Computed values

half-Heusler ScPtSb (F-43m) / DFT (LDA) (remark: without LO-TO splitting) / highest-frequency Γ mode without LO–TO splitting 227 1/cm